First-principles data

With DFT-PBEsol, we obtain for Ti2HfSiS8 (Pmma) (2 + 2 superlattice) an avg. distance from Si to its 6 NNs of 2.326 angstrom.